First-principles data

HSE06 gives an In substitutional on Mg in Zn2MgS2Se [No. 8] (site fraction 1/6) (remark: doubtful) a total magnetic moment per cell of 0.500 Bohr magnetons and a max. atomic spin moment ms of 0.166 Bohr magnetons. mBJ gives a Se substitutional on N in SiN2 [No. 205] (site fraction 1/16) a total magnetic moment per cell of 1 Bohr magnetons and a max. atomic spin moment ms of 0.352 Bohr magnetons. PBEsol predicts that a Bi substitutional on Se (next to 1 Y) in InYBa2Se5 [No. 4] (site fraction 1/20) has a total magnetic moment per cell of 1 Bohr magnetons and a max. atomic spin moment ms of 0.373 Bohr magnetons. r2SCAN predicts that the neutral Si vacancy in MnNa2SiSe4 [No. 81] (32-atom supercell) has a total magnetic moment per cell of 0.000 Bohr magnetons and a max. atomic spin moment ms of 3.885 Bohr magnetons. r2SCAN gives a neutral V vacancy in ZrVF6 [I4/mmm] (32-atom cell) a total magnetic moment per cell of 2.956 Bohr magnetons and a max. atomic spin moment ms of 2.276 Bohr magnetons. PBEsol gives an As substitutional on O (site 6 of 6) in ordered SrHf0.75Zr0.25O3 [No. 2] (site fraction 1/24) a total magnetic moment per cell of 1 Bohr magnetons and a max. atomic spin moment ms of 0.400 Bohr magnetons. PBEsol gives Fe substituting for Sc in YScO3 [Pnma] (12.5% Fe) (remark: doubtful: two programs disagree under PBEsol) a total magnetic moment per cell of 5 Bohr magnetons and a max. atomic spin moment ms of 3.889 Bohr magnetons. WC predicts that a Br substitutional on O in akimotoite (MgSiO3) [No. 148] (with 16.7% bromine) has a total magnetic moment per cell of 1 Bohr magnetons and a max. atomic spin moment ms of 0.569 Bohr magnetons. MS1 gives neutral Te on the Sb site in a sheet of BiSnSbTe4 (28-atom supercell) (remark: doubtful: the moment doesn't fit the electron count, so bands are partly filled on this k-mesh) a total magnetic moment per cell of 0.555 Bohr magnetons and a max. atomic spin moment ms of 0.130 Bohr magnetons. AM05 gives a neutral Li interstitial in LaOH [No. 216] (24-atom supercell) (remark: doubtful) a total magnetic moment per cell of 1 Bohr magnetons. r2SCAN gives neutral Ag on the Cd site in CdAgKS2 [No. 13] (30-atom supercell) a total magnetic moment per cell of 1 Bohr magnetons and a max. atomic spin moment ms of 0.196 Bohr magnetons. r2SCAN predicts that a Zn substitutional on In in ordered CuIn0.5Al0.5O2 [No. 44] (site fraction 1/4) has a total magnetic moment per cell of 1 Bohr magnetons and a max. atomic spin moment ms of 0.154 Bohr magnetons.